crystal	symmetry	system	method	remark	result
L12-ordered Au3Cu	-	(111) in-plane biaxial strain of +2%	optB88-vdW	doubtful	average DOS within approximately ±0.2 eV of the Fermi level 0.302 states/eV per atom; average Fermi velocity 9.001 10⁵ m/s
Y5Zr3N8	R-3m	-	MS1	doubtful: it includes the strain energy of another functional's geometry	E_form -1.81 eV/atom